crystal & case & functional & remark & result \\
\hline
amorphous InGaZnO4 & O atom (neighbours Ga at 1.84 Å (which has 4 O), Zn at 2.02 Å (4 O), In at 2.11 Å (5 O); 3.22 Å from the defect) at an O vacancy (charge +2; the missing O was bonded to 4 Zn; nearest metals Zn at 2.3 Å, Zn at 2.4 Å, Zn at 2.4 Å, Zn at 3.3 Å and Zn at 3.4 Å), 1 eV broadening, energy scale calibrated to ZnO's measured peak & LAK with a full core hole on r2SCAN geometries & such values missed their lab check; a learned potential made the glass & O K-edge XANES onset energy at σ = 0.25 Mb 531.64 eV; O K-edge XAS centroid (528–548 eV) 538.69 eV; O K-edge NEXAFS peak position (1st of 3) 533.8 eV; O K-edge XAS peak position (peak 2 of 3) 539.3 eV; oxygen K-edge NEXAFS peak position (3rd peak out of 3) 544.1 eV \\
amorphous indium gallium oxide with an atomic In:Ga ratio of 1:5 & O atom (of a hydroxyl; neighbours Ga at 1.96 Å (which has 5 O), In at 2.13 Å (6 O); H at 0.989 Å; 0.99 Å from the defect) at interstitial H (charge +1; as a hydroxyl; nearest metals Ga at 2.5 Å, Ga at 2.6 Å, In at 2.7 Å, Ga at 3.2 Å and Ga at 3.4 Å), 1 eV broadening, energy scale calibrated to ZnO's measured peak & r2SCAN with a full core hole & such values missed their lab check; a learned potential made the glass; includes a lasting rearrangement of the glass & O K-edge XANES onset energy at σ = 0.25 Mb 533.43 eV; O K-edge XAS centroid (528–548 eV) 539.85 eV; O K-edge NEXAFS peak position (1st of 2) 536.5 eV; O K-edge XAS peak position (peak 2 of 2) 539.9 eV \\
amorphous Ga-Zn oxide (Ga:Zn = 1:1) & O atom (neighbours Zn at 1.89 Å (which has 4 O), Zn at 1.91 Å (4 O), Zn at 2.01 Å (4 O), Zn at 2.03 Å (4 O)), defect-free, quenched sample 3, 1 eV broadening, energy scale calibrated to ZnO's measured peak & r2SCAN with half a core hole & such values missed their lab check; a learned potential made the glass & O K-edge XANES onset energy at σ = 0.25 Mb 531.87 eV; O K-edge XAS centroid (528–548 eV) 539.05 eV; O K-edge NEXAFS peak position (1st of 2) 534.0 eV; O K-edge XAS peak position (peak 2 of 2) 537.9 eV \\
amorphous In-Ga-Zn oxide (In:Ga:Zn = 1:1:2) & O atom (neighbours Ga at 1.79 Å (which has 4 O), Zn at 1.97 Å (4 O), In at 2.06 Å (5 O); 2.7 Å from the defect) at an O vacancy (charge +2; the missing O was bonded to 2 Ga and 1 Zn; nearest metals Zn at 2.6 Å, Ga at 2.9 Å, Ga at 3.0 Å, Zn at 3.1 Å and Zn at 3.2 Å), 1 eV broadening, energy scale calibrated to ZnO's measured peak & LAK with a full core hole on r2SCAN geometries & such values missed their lab check; a learned potential made the glass; includes a lasting rearrangement of the glass & O K-edge XANES onset energy at σ = 0.25 Mb 531.86 eV; O K-edge XAS centroid (528–548 eV) 538.38 eV; O K-edge NEXAFS peak position (1st of 3) 535.6 eV; O K-edge XAS peak position (peak 2 of 3) 543.6 eV; oxygen K-edge NEXAFS peak position (3rd peak out of 3) 547.0 eV \\